Simulation summary

HSE03 gives tetragonal hafnium silicide (Hf3Si2) in P4/mbm a computed E_gap of 0.0 eV. MACE-MPA-0 (machine-learned potential) predicts that LiAl2NbO6 in R3 (remark: without LO-TO splitting) has a highest optical phonon frequency at Γ of 729 cm-1. SCAN+rVV10 predicts that tetragonal Cs2AsBr5 in I4mm has a mean atomic volume of 38 Å^3/atom. r²SCAN gives chalcopyrite BeSiN2 (at 7.5 GPa) a volumetric strain of -2.959 %.